Simulation summary

Compound & Symmetry & Method & Result \\
\hline
NaLiPaCl6 & P-31c & r²SCAN+rVV10 shifted to the HSE06 gap & refractive index at long wavelengths 1.70; electronic permittivity 2.87; refractive index at 589 nm 1.72; birefringence at long wavelengths 0.021; birefringence at 589 nm 0.023; Abbe number 46 \\
C$_{11}$H$_{15}$N$_3$O$_3$ & P2$_1$ & r²SCAN+rVV10 & electron density of states mass 13 m_e; effective density of conduction states at 300 K 1.2e+21 per cm³; distance to the next conduction band 0.00 eV; hole mass 14 m_e; hole density of states mass 14 m_e; effective density of valence states at 300 K 1.3e+21 per cm³ \\